tetragonal Ca2NiZn4Ga3 in P-4m2, tetragonal by DFT (r2SCAN) => CIELAB lightness 81, CIELAB a* -2, b* value 2, CIELAB chroma C* 2
monoclinic NaAgUS3 in P21/m, monoclinic by DFT (r2SCAN) => volume per atom 24.0 A^3/atom
tetragonal V3Mo2Pd in P4/mmm, tetragonal by DFT (r2SCAN) => volume per atom 14.4 A^3/atom
monoclinic SrAg2SnSe2S2 in C2, monoclinic by r2SCAN+rVV10 => VBM-referenced center of mass of the occupied Se 4p partial DOS -3.64 eV, S 3p PDOS per atom integrated over occupied states 4.9, VBM-referenced center of mass of the occupied S 3p partial DOS -3.95 eV
orthorhombic Cs2NbNiS4 in Fddd, orthorhombic by r2SCAN+rVV10 => average partial charge on cesium by Bader partitioning 0.82 e, average partial charge on nickel by Bader partitioning 0.52 e, average partial charge on niobium by Bader partitioning 1.80 e, average partial charge on sulfur by Bader partitioning -0.99 e
TaNb6W in Amm2 by DFT (r2SCAN) => partial DOS of Ta 5d states at E_F per eV and Ta atom 1.14, partial DOS of Nb 4d states at E_F per eV and Nb atom 1.02, partial DOS of W 5d states at E_F per eV and W atom 0.73
ErSI in Pmmn by r2SCAN+rVV10 shifted to the HSE06 gap => n_a(589 nm) 2.35, refractive index along the b axis at 589 nm 2.27, c-axis refractive index at 589 nm 2.23
monoclinic SnCl4 in P21/c, monoclinic by hybrid DFT (HSE06) => calculated electronic band gap 4.67 eV
monoclinic La6Sb5As in C2/m, monoclinic by r2SCAN+rVV10 => DOS(E_F) (with SOC) 0.09 per eV per atom
monoclinic ordered YSe0.2S0.8 in C2/m, monoclinic by DFT (r2SCAN) => σ_abs/V for a small spherical nanoparticle in water at λ = 400–700 nm 63 μm²/μm³, σ_abs/V for a small spherical nanoparticle in water at λ = 700–1350 nm 3.1 μm²/μm³
tetragonal BaPdSnSi2 in I4mm, tetragonal by DFT (r2SCAN) => ρλ product along the least favorable axis 25.1 ×10⁻¹⁶ Ω m²
tetragonal TiFeCo6 in P4/mmm, tetragonal by DFT (r2SCAN) => imaginary part of the interband dielectric function at 0.5 eV 40, imaginary part of the interband dielectric function at 0.75 eV 69, imaginary part of the interband dielectric function at 1 eV 78, imaginary part of the interband dielectric function at 1.25 eV 37, imaginary part of the interband dielectric function at 1.5 eV 30, imaginary part of the interband dielectric function at 2 eV 32
La4Ni3Pt in Pmm2 by DFT (r2SCAN) => ρλ product along the least favorable axis 21.2 ×10⁻¹⁶ Ω m²
monoclinic Ca3Zn3Ga in C2/m, monoclinic by DFT (r2SCAN) => density of states at the Fermi energy 0.57 per eV per atom
trigonal RbMgCrCl6 in P312, trigonal by r2SCAN+U+rVV10 => opposite-spin valence band edge below the VBM 0.36 eV, conduction band edge splitting ΔE_c between spin channels 1.29 eV
monoclinic Ca2CoF6 in P21/c, monoclinic by r2SCAN+U shifted to the HSE06 gap => long-wavelength refractive index 1.47, high-frequency dielectric constant 2.16, refractive index at a wavelength of 589 nm 1.48, static electronic birefringence 0.018, birefringence Δn at 589 nm 0.018, Abbe number V_d 87